Calculated properties

Crystal & Symmetry & System & Functional & Result \\
\hline
LaPdGe2 & - & thin (001)-oriented layer, slab thickness of about 9 Å & r2SCAN-L & work function φ 3.8 eV \\
orthorhombic Ca2CdO3 & No. 71 & (001) surface, thickness t = 15.0 Å & HISS & E_vac − E_VBM 4.5 eV \\
rhombohedral Au2In2SnBi & No. 160 & (11-20) surface, thickness t = 4.6 Å & DFT (PBEsol) & work function φ 4.2 eV \\
tetragonal NiPt & No. 141 & (001) surface, thickness t = 3.8 Å & DFT-LDA & net magnetic moment μ 0.6 Bohr magnetons per atom \\